| Formula | Space group | Method | Formation enthalpy [eV per atom] |
|---|---|---|---|
| RbKSn2Sb2 | P3m1, trigonal | r2SCAN+rVV10 | -0.4 |